Simulation summary

Calculations on AuPt₄Fe (P4/mmm, tetragonal) with r²SCAN yield a magnetization M of 0.71 μ_B/atom.

Calculations on Al₄Ni₁₅Mn (P4/mmm, tetragonal) with r²SCAN yield a magnetization M of 0.46 μ_B/atom.

With r²SCAN, we obtain for CoFe₅Ti₆ (Cmmm, orthorhombic) a magnetization M of 0.09 μ_B/atom.

With r²SCAN+U, we obtain for AuCoNa₄O₅ (Cmcm, orthorhombic) a magnetization M of 0.00 μ_B/atom.

Calculations on RhCoYb₂O₆ (C2/m, monoclinic) with r²SCAN+U yield a magnetization M of 0.00 μ_B/atom.

With r²SCAN, we obtain for IrFeCr (P6̄m2, hexagonal) a magnetization M of 0.00 μ_B/atom.

Calculations on TaCoTe₂ (P2₁/c, monoclinic) with r²SCAN+rVV10 yield a magnetization M of 0.00 μ_B/atom.

Calculations on CoNaF₄ (P2₁/c, monoclinic) with r²SCAN+U yield a magnetization M of 0.00 μ_B/atom.

Calculations on TlMnGe2Br8 (P-1) with r²SCAN+U+rVV10 yield a magnetization M of 0.33 μ_B/atom.

Calculations on Al₃ZnCo₂ (P4/mmm, tetragonal) with r²SCAN yield a magnetization M of 0.00 μ_B/atom.

With r²SCAN+U, we obtain for double perovskite WMnPb₂O₆ (Pnma, orthorhombic) a magnetization M of 0.00 μ_B/atom.

With r²SCAN, we obtain for Sc₃YCe₂P₆ (C2/m, monoclinic) a magnetization M of 0.12 μ_B/atom.

With r²SCAN+U+rVV10, we obtain for Fe₃O₁₆P₂ (P1̄, triclinic) a magnetization M of 0.00 μ_B/atom.

Calculations on Eu₄CaF₁₀ (Immm, orthorhombic) with r²SCAN yield a magnetization M of 1.87 μ_B/atom.

With r²SCAN+rVV10, we obtain for C₂₀H₂₀Cl₂MnN₄O₂ (P1̄, triclinic) a magnetization M of 0.00 μ_B/atom.

With r²SCAN+U, we obtain for Sr₂MnB₂O₆ (R3̄m, rhombohedral) a magnetization M of 0.00 μ_B/atom.